Simulation summary

According to r2SCAN, Cs2Nb2B2O9 (Cm, monoclinic) has a calculated band gap E_g of 3.53 eV.